{"formula": "CuGa4Al", "sg": "I4/mcm", "case": "Sn substituting for Al, 1 in 4", "xc": "PET-MAD-S 1.6 (machine-learned potential)", "energy of substitution [eV]": 0.82}
{"formula": "D022 VAl3", "sg": "I4/mmm", "case": "Si substituting for V, 1 in 9", "xc": "r²SCAN", "energy of substitution [eV]": 3.64}
{"formula": "Co2ZrSi2", "sg": "I4/mmm, tetragonal", "case": "substitutional indium on the cobalt site, 1 out of 10", "xc": "r²SCAN", "energy of substitution [eV]": 3.34}
{"formula": "BaLaAl2O6", "sg": "Fm-3m", "case": "K substituting for La, 1 in 4", "xc": "TM", "remark": "doubtful: it includes the strain energy of another functional's geometry", "energy of substitution [eV]": 7.91}
{"formula": "CuGe3As4", "sg": "Pmn2_1, orthorhombic", "case": "substitutional phosphorus on the arsenic site (site 1 of 3), 1 out of 16", "xc": "LDA", "remark": "doubtful: it includes the strain energy of another functional's geometry", "energy of substitution [eV]": -0.19}
{"formula": "CaAu4Cd2", "sg": "I4/mmm, tetragonal", "case": "substitutional nickel on the gold site, 1 out of 16", "xc": "PBEsol", "energy of substitution [eV]": 0.88}
{"formula": "Cu6ZnO8", "sg": "Fm-3m, cubic", "case": "substitutional magnesium on the zinc site, 1 out of 4", "xc": "N12", "remark": "doubtful: it includes the strain energy of another functional's geometry", "energy of substitution [eV]": -2.75}
{"formula": "HfNb4MoN6", "sg": "R3, rhombohedral", "case": "substitutional carbon on the nitrogen site (site 1 of 2), 1 out of 24", "xc": "HSE06", "remark": "doubtful: it includes the strain energy of another functional's geometry", "energy of substitution [eV]": 1.26}
{"formula": "Ca2NiTe4O10Cl2", "sg": "P-1, triclinic", "case": "substitutional bismuth on the tellurium site (4-fold site), 1 out of 8", "xc": "r2SCAN+rVV10", "energy of substitution [eV]": 0.42}
{"formula": "Ba2CaS3", "sg": "P-3m1, trigonal", "case": "substitutional sodium on the barium site, 1 out of 8", "xc": "vdW-DF-cx", "remark": "doubtful: it includes the strain energy of another functional's geometry", "energy of substitution [eV]": 3.80}
{"formula": "B20 ruthenium monosilicide", "case": "substitutional molybdenum on the silicon site, 1 out of 16", "xc": "r²SCAN", "energy of substitution [eV]": 2.28}
{"formula": "Pd7SnGe2", "sg": "Fmmm, orthorhombic", "case": "substitutional platinum on the palladium site (11-fold site), 1 out of 21", "xc": "r2SCAN+SOC", "remark": "doubtful: it includes the strain energy of another functional's geometry", "energy of substitution [eV]": 0.11}
{"formula": "CuAlSSe", "sg": "I2_12_12_1, orthorhombic", "case": "substitutional gallium on the aluminum site, 1 out of 8", "xc": "PET-OMAD-S (machine-learned potential)", "energy of substitution [eV]": 0.73}
{"formula": "LiLuC2O6", "sg": "R-3, rhombohedral", "case": "substitutional barium on the lutetium site, 1 out of 4", "xc": "LDA", "remark": "doubtful: it includes the strain energy of another functional's geometry", "energy of substitution [eV]": 3.68}
{"formula": "Ag3PSe4", "sg": "Pmn2_1, orthorhombic", "case": "substitutional nickel on the phosphorus site, 1 out of 4", "xc": "optPBE-vdW", "remark": "doubtful: it includes the strain energy of another functional's geometry", "energy of substitution [eV]": 0.85}
{"formula": "TeSe3O", "sg": "P1, triclinic", "case": "substitutional arsenic on the selenium site (site 4 of 6), 1 out of 18", "xc": "TM", "remark": "doubtful: it includes the strain energy of another functional's geometry", "energy of substitution [eV]": 1.05}
{"formula": "Ti4C3N", "sg": "Pm-3m", "case": "P substituting for N, 1 in 4", "xc": "MACE-MPA-0 (machine-learned potential)", "energy of substitution [eV]": 2.47}
{"formula": "NiAl8", "sg": "I4/mmm, tetragonal", "case": "substitutional gallium on the aluminum site (next to 11 Al and 1 Ni), 1 out of 24", "xc": "OFR2", "remark": "doubtful: it includes the strain energy of another functional's geometry", "energy of substitution [eV]": 0.21}
{"formula": "Zr4S5SeTe2", "sg": "Pm", "case": "Br substituting for S (site 5 of 5), 1 in 15", "xc": "rVV10", "energy of substitution [eV]": 0.09}
{"formula": "L10 VIr", "case": "substitutional tantalum on the vanadium site, 1 out of 16", "xc": "TM", "remark": "doubtful: it includes the strain energy of another functional's geometry", "energy of substitution [eV]": -0.16}
{"formula": "A15 Nb3Pt", "case": "substitutional silicon on the platinum site, 1 out of 8", "xc": "SCAN+rVV10", "remark": "doubtful: it includes the strain energy of another functional's geometry", "energy of substitution [eV]": 0.31}
{"formula": "YGa2Sb", "sg": "P4/mmm", "case": "Al substituting for Sb, 1 in 8", "xc": "LDA", "remark": "doubtful: it includes the strain energy of another functional's geometry", "energy of substitution [eV]": 0.11}
{"formula": "MgHgSe2", "sg": "P1, triclinic", "case": "substitutional zinc on the mercury site (site 1 of 2), 1 out of 8", "xc": "r²SCAN", "energy of substitution [eV]": -1.09}
{"formula": "L1₁-ordered PtCu", "case": "substitutional bismuth on the copper site, 1 out of 16", "xc": "HSE06", "energy of substitution [eV]": 0.57}